| Compound | Symmetry | Case | Method | Result | experimental value |
|---|---|---|---|---|---|
| CaCuAsF | No. 129 | ε_[100] = -1%, uniaxial | DFT-PBEsol | atomic volume 15.9 Å³ per atom | - |
| intermetallic TiFe₂Al | No. 123 | -1.5% biaxial strain parallel to (100) | vdW-DF2 | net spin moment 0.07 μ_B/atom | unstrained TiFe2Al (phase not stated): saturation moment per atom 0.0275 μB (4.2 K) |